[RPBE on PBEsol geometries] cubic Al (space group Fm-3m), substitutional Co (Al site) at the 1/2⟨110⟩ dislocation of edge character, b = 1/2⟨110⟩, line direction ⟨112⟩, slip plane (111), defect spacing of 9.8 Å along the line (remark: the same calculation in r2SCAN missed its lab check): E_b to the dislocation, positive if attractive = 0.34 eV
[ωB97M-V//ωB97X-D3(BJ)] Cl-loss channel forming SiCl3CH2SiCl2⁻ in DEA to gaseous CH2(SiCl3)2, parent molecule: bis(trichlorosilyl)methane (remark: not checked against measurements): E_th (thermochemical, 0 K) = 2.02 eV
[LDA on r2SCAN+rVV10 geometries] shorted Hf0.5Zr0.5O2-based FeCAP (Pca21 phase, (111) orientation) with Ir(111) electrodes, 6 cation planes in the ordered alloy film, lattice mismatch taken up by straining the fcc iridium, sharp-interface monodomain model, polarization relative to the cubic fluorite parent (remark: not checked against measurements): out-of-plane electric field E_z inside the film (negative if antiparallel to P) = 0.8 MV/cm
[HSE06-D3(BJ)//r2SCAN+rVV10] AlN(10-10) surface passivated with one fluorine atom on every top-layer aluminum and one hydrogen atom on every top-layer nitrogen, etch step *AlF + *NH + HCl(g) → *AlF-Cl + *NH-H (HCl splitting its H-Cl bond over AlF and NH), periodic slab with a lateral area of 0.93 nm² (remark: not checked against measurements): reactant adsorption energy (negative if bound) = -0.42 eV, energy of reaction (infinitely separated reactants to product) = 1.57 eV
[r2SCAN+rVV10] a free-standing (001) film of 6 cation layers cut from non-polar orthorhombic (Pbcn) ZrO2, indexed on a 5.0 × 5.6 × 5.2 Å cell, bare (remark: not checked against measurements; the Pbcn crystal isn't quite a minimum; the film left that phase as it relaxed, and what it became depends on the search): surface excess energy per unit area relative to the parent crystal, averaged over both sides = 1.722 J/m2, ΔE vs. bulk monoclinic (P21/c) = 648.3 meV per cation, size of the vacuum-level shift from one face to the other = 0.00 eV
[ωB97M-V//ωB97X-D3(BJ)] the gas-phase dissociation SiH3(OtBu)⁺ → SiH3 + OtBu⁺ (rearranged) (remark: not checked against measurements): dissociation energy (T = 0 K) = 1.10 eV
[r²SCAN] gallium zinc oxide (amorphous, 2 Ga per 1 Zn), O atom (bonded to 3 Zn; to 1 Ga and 3 Zn without the defect; 2.87 Å from the defect) at an O vacancy holding one H (charge -1; as H on metal; the missing O was bonded to 2 Ga and 2 Zn; nearest metals Ga at 1.1 Å, Ga at 1.7 Å, Zn at 2.5 Å, Ga at 3.2 Å and Zn at 3.4 Å) (remark: not checked against measurements; a learned potential made the glass; metals trap two of the electrons, and in HSE06 such forms are almost never as stable as charge +1; includes a lasting rearrangement of the glass; without the cell's charged background, about 0.2 eV higher per unit of positive charge; with the core hole its sign may differ): initial-state O 1s core-level shift (CLS) from the mean O binding energy in the defect-free film = -1.18 eV, change in the atom's initial-state O 1s binding energy on introducing the defect = -0.56 eV
[PBE0-D3(BJ)//ωB97X-D3(BJ)] electron-impact ion-pair formation from gas-phase MoSF4 giving MoSF3⁺ and F⁻ (remark: not checked against measurements): E_th (thermochemical, 0 K) = 9.67 eV
[r²SCAN] InGaZnO4 in a low-density amorphous state at 5.53 g/cm³, H atom (of a hydroxyl; nearest O at 0.968 and 2.24 Å; its O has Zn at 2.05 Å (which has 4 O), In at 2.16 Å (6 O), In at 2.57 Å (6 O)) at interstitial H (charge +1; as a hydroxyl; nearest metals Zn at 2.4 Å, In at 2.6 Å, In at 2.7 Å, Ga at 2.9 Å and In at 3.4 Å) (remark: such values missed their lab check, which had only other elements; a learned potential made the glass; includes a lasting rearrangement of the glass): ²H quadrupole coupling constant C_Q = 0.296 MHz, η (EFG) = 0.01
[HSE06] N dangling bond (backed by two Si) with added H near the interface of SiO2 on Si3N4 (model 2), 1.2 Å into the a-Si3N4 from interface 2 (remark: one site in one model): net spin magnetic moment in charge state +2 = 0.00 Bohr magnetons
[r²SCAN] amorphous 1:3:6 indium-gallium-zinc oxide, O atom (bonded to 4 Zn at 1.91 to 1.99 Å), quenched, defect-free, sample ID 1 (remark: such values missed their lab check; a learned potential made the glass): ¹⁷O quadrupole coupling constant (C_Q) = 2.76 MHz, η (EFG) = 0.58
[r2SCAN-D4//ωB97X-D3(BJ)] gas-phase dissociation acnac → CH3C(O)CHC(CH3)N + CH3, parent molecule: the neutral radical of the 4-methylamino-3-penten-2-onato ligand (remark: not checked against measurements): ΔE_diss(0 K) = 2.78 eV
[r2SCAN+rVV10] barium-doped ZrO2, antipolar orthorhombic phase (Pbca), 3.12% of cation sites doped, 1.56% of oxygen sites vacant as compensation, in-plane lattice fixed to the polar phase's (001) plane at -1% biaxial strain, most stable orientation of this phase, one Zr31BaO63 special quasirandom structure: average Bader charge per Ba atom = 1.53 e, average Bader charge per Zr atom = 2.68 e, average Bader charge per O atom = -1.34 e
[r2SCAN+rVV10 with HSE06 band edges] monoclinic As2Se3 (space group C2/m), Si_i, chemical potentials referenced to the elemental phases (remark: a lower state may be missing; not checked against measurements): midgap formation energy = 0.42 eV, thermodynamically stable charge state at E_F = E_VBM + E_g/2 = 2 e
[HSE06+D3(BJ)//r2SCAN+rVV10] single rhodium adatom on a bare MgO(100) surface, adsorption only, no surface reaction (remark: the same calculation in r2SCAN+rVV10 missed its lab check): atomic binding energy to the surface, referenced to the atom in vacuum (positive if bound) = 1.47 eV
[HSE06] α-Al2O3 (space group R-3c), Si_Al–V_Al center, charge -1, spin 1/2, about C1 symmetry, nucleus: Al with 6 O at 1.84 to 1.99 Å, 1.99 Å from the atom with the most spin (remark: the isotropic part lacks core polarization): ²⁷Al Fermi contact coupling A_iso = -12.3 MHz, b(²⁷Al) = (A_∥ − A_iso)/2 = 0.98 MHz